Compound & Symmetry & Theory & Bulk modulus B_0 [GPa] \\
\hline
Ti2FeIr & P4/mmm, no. 123 & DFT-PBEsol & 217 \\